DFT results

MACE-MPA-0 (machine-learned potential) run on orthorhombic La2CuO4, substitutional K impurity at the La site, 1/8 substitution finished: substitution energy = 5.3 eV